The (10-11) face of AlB2-type YB2 (P6/mmm, hexagonal) (20.5 Å slab) was studied in DFT (PBEsol), where its electronic DOS in a window of about ±0.2 eV centered on the Fermi energy equals 0.326 states/eV per atom.
Within DFT (PBEsol), tetragonal GaSn2Bi (I-42d, tetragonal) is found to have an electronic DOS in a window of about ±0.2 eV centered on the Fermi energy of 0.127 states/eV per atom.
Within HSE12s, the (001) face of orthorhombic NbMoSi (Pnma, orthorhombic) (12.0 Å slab) is found to have an electronic DOS in a window of about ±0.2 eV centered on the Fermi energy of 0.603 states/eV per atom.
Within r2SCAN meta-GGA, the (10-10) surface of CrGe (P6/mmm) (10.0 Å film) is found to have an electronic DOS in a window of about ±0.2 eV centered on the Fermi energy of 0.673 states/eV per atom.
cubic Sr2Rh (Fm-3m, cubic) was studied in r2SCAN+D3(BJ), where its electronic DOS in a window of about ±0.2 eV centered on the Fermi energy equals 0.960 states/eV per atom and its average Fermi velocity equals 3.279 10⁵ m/s.
The (100) surface of Mg5In (Amm2) (6.5 Å film) was studied in HSE03, where its electronic DOS in a window of about ±0.2 eV centered on the Fermi energy equals 0.480 states/eV per atom.
Within DFT (PBEsol), the (100) face of tetragonal LaAu2GaSi (P4/nmm, tetragonal) (8.7 Å slab) is found to have an electronic DOS in a window of about ±0.2 eV centered on the Fermi energy of 0.602 states/eV per atom.
Within HISS, a film with its surfaces parallel to the (010) planes of PtNi2 (around 11 Å in thickness) (remark: doubtful: the cells may be in different spin or electronic states, so their differences needn't come from the stated change) is found to have an electronic DOS in a window of about ±0.2 eV centered on the Fermi energy of 0.227 states/eV per atom, a spin polarization ratio near the Fermi energy of 3.66 % and a largest local magnetic moment (spin contribution) of 1.376 μB.
Within DFT (PBEsol), the (10-10) face of trigonal Pd2NiSb6 (P-31m, trigonal) (5.7 Å slab) (remark: doubtful) is found to have an electronic DOS in a window of about ±0.2 eV centered on the Fermi energy of 0.501 states/eV per atom.
A film with its surfaces parallel to the (010) planes of Ta2NbAsP2 (~15 Å thick ({10-10} of the parent hexagonal lattice)) was studied in BEEF-vdW, where its electronic DOS in a window of about ±0.2 eV centered on the Fermi energy equals 0.370 states/eV per atom.
Within optB88-vdW, the (110) face of tetragonal ZrTi2V2N5 (I4/mmm, tetragonal) (8.5 Å slab) is found to have an electronic DOS in a window of about ±0.2 eV centered on the Fermi energy of 0.589 states/eV per atom.
A film with its surfaces parallel to the (11-20) planes of La2SbSe (thickness ≈ 9 Å, indexed as {110} in the underlying cubic cell, Ce substituted for the outermost La) was studied in DFT (PBEsol), where its electronic DOS in a window of about ±0.2 eV centered on the Fermi energy equals 2.555 states/eV per atom, its spin polarization ratio near the Fermi energy equals 81.66 % and its largest local magnetic moment (spin contribution) equals 1.056 μB.
cubic Mn2FeGe (F-43m, cubic) was studied in WC (remark: doubtful), where its electronic DOS in a window of about ±0.2 eV centered on the Fermi energy equals 0.394 states/eV per atom, its average Fermi velocity equals 1.969 10⁵ m/s, its spin polarization ratio near the Fermi energy equals 74.65 % and its largest local magnetic moment (spin contribution) equals 2.401 μB.
Within HISS, the (0001) surface of ZrZn3 (P63/mmc) (10.8 Å film) is found to have an electronic DOS in a window of about ±0.2 eV centered on the Fermi energy of 0.405 states/eV per atom.
The (010) face of monoclinic CaAg3Ga3 (P21/m, monoclinic) (8.7 Å slab) was studied in HSE12s (remark: doubtful), where its electronic DOS in a window of about ±0.2 eV centered on the Fermi energy equals 0.358 states/eV per atom.
Within BLYP, orthorhombic SrAuSn2 (Cmcm, orthorhombic) (remark: doubtful) is found to have an electronic DOS in a window of about ±0.2 eV centered on the Fermi energy of 0.321 states/eV per atom.
A film with its surfaces parallel to the (100) planes of RhPt2Zn (~8 Å slab cut parallel to {110} of the tetragonal parent structure, with Ir occupying the outermost Pt sites) was studied in HSE06 hybrid DFT, where its electronic DOS in a window of about ±0.2 eV centered on the Fermi energy equals 0.626 states/eV per atom.
Within HSE06 hybrid DFT, the (110) surface of HfZr3NbN5 (I4mm) (4.5 Å film) is found to have an electronic DOS in a window of about ±0.2 eV centered on the Fermi energy of 0.387 states/eV per atom.
Within r2SCAN meta-GGA, the (100) face of tetragonal Pt4In (I4/m, tetragonal) (6.3 Å slab) (remark: doubtful) is found to have an electronic DOS in a window of about ±0.2 eV centered on the Fermi energy of 0.926 states/eV per atom.
rhombohedral Sc2GeS (R-3m, rhombohedral) was studied in DFT (PBEsol), where its electronic DOS in a window of about ±0.2 eV centered on the Fermi energy equals 0.339 states/eV per atom, its average Fermi velocity equals 4.196 10⁵ m/s, its Hill-averaged shear modulus GH equals 41.81 GPa, its Hill Young's modulus EH equals 108.6 GPa, its elastic stiffness coefficient c11 equals 127.9 GPa and its elastic stiffness coefficient c12 equals 67.89 GPa.
Within r2SCAN meta-GGA, the (110) surface of MgPtPdAl (F-43m) (13.1 Å film) is found to have an electronic DOS in a window of about ±0.2 eV centered on the Fermi energy of 0.403 states/eV per atom.
Within DFT-LDA, orthorhombic VCo5 (Cmmm, orthorhombic) is found to have an electronic DOS in a window of about ±0.2 eV centered on the Fermi energy of 1.529 states/eV per atom, a spin polarization ratio near the Fermi energy of -11.61 % and a largest local magnetic moment (spin contribution) of 0.800 μB.
A film with its surfaces parallel to the (100) planes of Mg4PdAl (approximately 10 Å thick, with Ag on the outermost Mg sites) was studied in MS-B86bl (remark: doubtful), where its electronic DOS in a window of about ±0.2 eV centered on the Fermi energy equals 0.381 states/eV per atom.
Within DFT (PBEsol), the (11-20) face of hexagonal Y2PTe (P63/mmc, hexagonal) (6.1 Å slab) is found to have an electronic DOS in a window of about ±0.2 eV centered on the Fermi energy of 0.657 states/eV per atom.
Within HSE03, the (110) face of tetragonal Au8Ge (I4/mmm, tetragonal) (12.3 Å slab) is found to have an electronic DOS in a window of about ±0.2 eV centered on the Fermi energy of 0.238 states/eV per atom.
The (100) face of tetragonal YCu2Si2 (I4/mmm, tetragonal) (7.9 Å slab) was studied in OFR2, where its electronic DOS in a window of about ±0.2 eV centered on the Fermi energy equals 0.432 states/eV per atom.
The (10-10) face of rhombohedral MgHf2Pt4Zn (R-3m, rhombohedral) (3.9 Å slab) was studied in DFT (PBEsol), where its electronic DOS in a window of about ±0.2 eV centered on the Fermi energy equals 0.496 states/eV per atom.
The (110) face of B27 TiSi (7.9 Å slab) was studied in HSE06 hybrid DFT, where its electronic DOS in a window of about ±0.2 eV centered on the Fermi energy equals 0.368 states/eV per atom.
The (100) surface of V9W (P21/m) (14.0 Å film) was studied in r2SCAN+SOC, where its electronic DOS in a window of about ±0.2 eV centered on the Fermi energy equals 1.323 states/eV per atom.
The (10-10) face of hexagonal La3MnGa3Ge2 (P-62m, hexagonal) (12.4 Å slab) was studied in DFT (PBEsol) (remark: not the ground state), where its electronic DOS in a window of about ±0.2 eV centered on the Fermi energy equals 0.696 states/eV per atom, its spin polarization ratio near the Fermi energy equals -28.45 % and its largest local magnetic moment (spin contribution) equals 2.735 μB.
tetragonal ScGeTe (P4/nmm, tetragonal) was studied in v2-sregTM, where its electronic DOS in a window of about ±0.2 eV centered on the Fermi energy equals 0.464 states/eV per atom.
The (10-10) face of hexagonal La3Pt2CuIn3 (P-62m, hexagonal) (6.7 Å slab) was studied in r2SCAN+SOC (remark: doubtful), where its electronic DOS in a window of about ±0.2 eV centered on the Fermi energy equals 0.606 states/eV per atom.